DFT results

zirconium lead oxide ZrPbO<sub>4</sub> [I4<sub>1</sub>md, tetragonal], (110) surface, d<sub>slab</sub> = 4.9 Å | HSE06 | electron affinity: 5.91 eV
cesium hexachloroniobate(V) (CsNbCl<sub>6</sub>) [R-3m, rhombohedral], Ti incorporated on the Nb sublattice, 1 in every 4 substituted | r²SCAN | cell parameter a: 6.896 Å | lattice parameter c: 18.76 Å | doped-site bond distance d<sub>avg</sub>, averaged over the 6 nearest neighbours: 2.335 Å | relative change in volume per atom: -1.344 %
Ba2MgCu2 [P4/mbm], Mn substituting for Cu, 25% Mn | PBEsol+DMFT | largest long-lived d-shell local moment in the paramagnetic state: 3.785 μB | largest instantaneous d-shell moment m<sub>inst</sub>: 3.828 μB
HfPo [Fm-3m], (001) surface, 11.9 Å film | PBEsol+SOC | N(E) within ~0.2 eV of E<sub>F</sub>: 0.927 states/eV per atom
ScPd intermetallic [Cmcm, orthorhombic], (010) surface, d<sub>slab</sub> = 9.8 Å | MS-PBEl (remark: doubtful: it includes the strain energy of another functional's geometry) | surface energy σ: 1.11 J/m²
TaRh2Zn [I4/mmm], Cu substituting for Rh, 1 in 16 | LDA | N(E) within ~0.4 eV of E<sub>F</sub>: 0.399 states/eV per atom
Ru<sub>7</sub>Rh<sub>5</sub> intermetallic [P-6m2, hexagonal] | r²SCAN | N(E) within ~0.4 eV of E<sub>F</sub>: 1.040 states/eV per atom
ZrCu<sub>3</sub> intermetallic [P6<sub>3</sub>/mmc, hexagonal] | r2SCAN+SOC | V/N: 14.5 Å^3/atom
Ta<sub>4</sub>Rh intermetallic [I4/m, tetragonal], (110) surface, d<sub>slab</sub> = 15.1 Å | LDA | N(E) within ~0.2 eV of E<sub>F</sub>: 1.064 states/eV per atom
V3W [Fm-3m], (110) surface, 10.6 Å film | r2SCAN+SOC | calculated band gap: 0.00 eV
NaLiTe [P-62m], Bi substituting for Te (next to 6 Li and 3 Na), 11.1% Bi | DD-RSH-CAM (remark: doubtful: the k-mesh, or the interpolation on it, may be too coarse) | calculated max. energy gap near E<sub>F</sub>: 1.825 eV
NaCaVO4 [Cmcm], Zr substituting for V, 1 in 4 | r²SCAN (remark: doubtful) | substitution energy E<sub>sub</sub>: 1.93 eV
PtPd<sub>4</sub>Ni<sub>4</sub> intermetallic [I4/mmm, tetragonal], Au incorporated on the Ni sublattice, 1 in every 12 substituted | LDA | N(E) within ~0.4 eV of E<sub>F</sub>: 1.562 states/eV per atom | spin polarization around the Fermi energy: -49.99 % | net spin magnetic moment per cell: 12.9 μB | largest local spin magnetic moment μ<sub>spin</sub>: 0.808 μB
CaMgIn [I4/mmm], Cd substituting for Mg, 1 in 10 | r²SCAN | substitution energy E<sub>sub</sub>: -0.12 eV
CdZnSi<sub>2</sub>As<sub>4</sub> [I-4, tetragonal] | HLE16 | hole effective mass (harmonic mean over directions): 0.208 m0
TiRh<sub>7</sub> intermetallic [Fm-3m, cubic] | HSE12 | N(E) within ~0.4 eV of E<sub>F</sub>: 0.652 states/eV per atom